First-principles data

germanium (100) surface, 2×1 dimer reconstruction, with one hydrogen atom on each dimer atom, reaction PH2(tBu) → PH2* + tBu* (PH2(tBu) = (tert-butyl)phosphine), 1.28 nm² periodic slab, gas held at 10 Pa by transition-state theory on optB88-vdW//r²SCAN+rVV10 (remark: r2SCAN+rVV10 missed its lab check on sticking probabilities; a higher saddle may lie on the way; a lower path may exist; with estimated vibrations) -> log10(r_net / s⁻¹) per site at 150 °C, competing reactions neglected -33.2, log10(r_net / s⁻¹) per site at 250 °C, competing reactions neglected -26.9, log10(r_net / s⁻¹) per site at 350 °C, competing reactions neglected -22.6, log10(r_net / s⁻¹) per site at 450 °C, competing reactions neglected -19.9
bare cubic-phase TaN(100) with a distortion, reaction MoCl5 → MoCl4* + Cl* at a full inhibitor layer of pyridine (bound by pyridine → C5H4N* + ½ H2; 5.2 per nm²), less one molecule per cell,, 1.54 nm² periodic slab, gas held at 10 Pa by transition-state theory on r²SCAN+rVV10 (remark: not checked against measurements; each molecule is taken to wait as the bound ion; from a constrained structure, not a true saddle; the adsorbed precursor is ionized, so this holds only at about one per cell; the ideal slab's distortion is peculiar to this cell; the product can fall back, so it assumes a further step that takes 1 s; the top may be a constrained point on the way into the layer; with estimated vibrations) -> log10(r_net / s⁻¹) per site at 250 °C, competing reactions neglected 2.7, log10(r_net / s⁻¹) per site at 400 °C, competing reactions neglected 1.5, log10(r_net / s⁻¹) per site at 550 °C, competing reactions neglected 0.7
amorphous SiO2 with a methylated surface, used as a model of SiOCH, having 2.8 Si-CH3 and 1.4 OH per square nanometer, reaction Ru(acac)2(CO)2 → Ru(acac)2(CO)* + CO (Ru(acac)2(CO)2 = bis(acetylacetonato)dicarbonylruthenium) at a full inhibitor layer of acetic acid (bound by AcOH + OH* → C2H3O2* + H2O; 0.7 per nm²), 1.45 nm² periodic slab model by ωB97M-V//r²SCAN+rVV10 (remark: not checked against measurements; one patch of a glass that a learned potential made; the slab may have a lower form) -> ETS relative to the separated reactants 0.70 eV, shift of the transition-state energy by the inhibitor, inhibited less uninhibited surface, each at its best site 0.43 eV, reaction energy to the adsorbed products, relative to the separated reactants 0.28 eV, ΔEr for non-interacting reactants going to non-interacting products 0.61 eV
W (110), bare, bis(cyclopentadienyl)dimethylhafnium adsorbed on a full inhibitor layer of butanethiol (bound by BuSH → C4H9S* + ½ H2; 6.1 per nm²), 1.48 nm² periodic slab model by optB88-vdW//r²SCAN+rVV10 (remark: not checked against measurements) -> E_ads of the molecule (negative = bound) -0.60 eV
Cu(111) (clean) vs. a-Si3N4 (4.3 F per nm², 4.3 NH per nm²), initial uptake of tetrakis(tert-butoxo)hafnium with no inhibitor, under 10 Pa of precursor by transition-state theory on rev-vdW-DF2//r²SCAN+rVV10 (no better than guessing on published processes) (remark: this method missed its lab check on sticking probabilities; first steps on ideal surfaces, not a film's selectivity; one patch of a glass that a learned potential made; the slab has a lower form; this approach missed its lab check on selectivity) -> log₁₀ of the Cu(111)-to-fluorinated Si3N4 uptake rate ratio at 150 °C 0.5
bare a-HfO2, tetrakis(dimethylamido)hafnium adsorbed on a full inhibitor layer of butanethiol (bound by BuSH → C4H9S* + H*; 0.8 per nm²), 1.19 nm² periodic slab model by transition-state theory on optB88-vdW//r²SCAN+rVV10 (remark: not checked against measurements; one patch of a glass that a learned potential made; with estimated vibrations) -> Arrhenius Ea for molecular desorption at 250 °C 3.02 eV, 150 °C rate constant for desorption as the intact molecule, as log10(k/s⁻¹) -13.4, 250 °C rate constant for desorption as the intact molecule, as log10(k/s⁻¹) -6.5, 350 °C rate constant for desorption as the intact molecule, as log10(k/s⁻¹) -1.8
Cu2O(100) with 5.6×10¹⁴ cm⁻² bridging OH (copper native oxide model), reaction O-[C4H12NSi]* + HfCl4 → O-HfCl3* + [C4H12NSi]Cl at a full inhibitor layer of bis(dimethylamino)dimethylsilane (bound by SiMe2(NMe2)2 + H* → SiC4H12N* + C2H7N; 1.4 per nm²), less one molecule per cell,, 1.43 nm² periodic slab, gas held at 10 Pa by transition-state theory on rev-vdW-DF2//r²SCAN+rVV10 (remark: not checked against measurements; with estimated vibrations) -> log10 of the rate constant from the adsorbed state in s⁻¹ at 250 °C -5.8
Co (0001), bare, reaction C5H14NSi* → CH3* + C4H11NSi* at a full inhibitor layer of (dimethylamino)trimethylsilane (bound by SiMe3(NMe2) → SiC5H14N* + ½ H2; 2.0 per nm²), 1.47 nm² periodic slab model by rev-vdW-DF2//r²SCAN+rVV10 (remark: r2SCAN+rVV10 missed its lab check on layers' densities and losses; the products may lie far above their lowest places) -> ΔEr (products adsorbed on the surface) 0.13 eV